First-principles data

We ran LDA on RbLi2BrCl2 (Immm, no. 71) (uniaxially strained by -0.8% along [010]) (remark: doubtful) and found that its hole mass (harmonic mean over directions) is 0.995 m_e.
When PbMgZn2Te4 (P3m1, no. 156) is calculated with r2SCAN, the hole mass (harmonic mean over directions) is 0.572 m_e and the median energy of the optical transitions is 4.309 eV.
When NbSeSH (R3m, no. 160) (-4.5% [11-20] uniaxial strain, lateral dimensions fixed) is calculated with LDA, the hole mass (harmonic mean over directions) is 0.756 m_e.
We ran WC on CuGaSTe (Cc, no. 9) and found that its hole mass (harmonic mean over directions) is 0.189 m_e.
We ran PBEsol+U on LiNiO6I (P312, no. 149) and found that its hole mass (harmonic mean over directions) is 2.501 m_e, its shear modulus (Hill average) is 35.13 GPa, its Young's modulus (Hill average) is 90.96 GPa, its elastic constant C11 is 243.1 GPa and its elastic constant C12 is 85.64 GPa.
When B7N2P2As3 (Cm, no. 8) is calculated with PBEsol, the hole mass (harmonic mean over directions) is 0.300 m_e.
When CdPtF6 (P-31c, no. 163) is calculated with r2SCAN (remark: doubtful), the hole mass (harmonic mean over directions) is 6.179 m_e.
We ran r2SCAN on RbCN (R3m, no. 160) and found that its hole mass (harmonic mean over directions) is 2.659 m_e.
We ran PBEsol+D3(BJ) on strontium orthoplumbate (Cmce, no. 64) (remark: doubtful) and found that its hole mass (harmonic mean over directions) is 0.831 m_e.
When Mo3WO12 (Cm, no. 8) ((001) in-plane biaxial strain of +3%) is calculated with GLLB-SC, the hole mass (harmonic mean over directions) is 2.637 m_e.
We ran PBEsol on X2 phase YSO ((001) in-plane biaxial strain of -2%) (remark: doubtful) and found that its hole mass (harmonic mean over directions) is 2.107 m_e.
We ran PBEsol on RbSbF4 (C2, no. 5) (remark: doubtful: two programs disagree under PBEsol) and found that its hole mass (harmonic mean over directions) is 3.927 m_e and its Poisson's ratio (Hill average) is 0.324.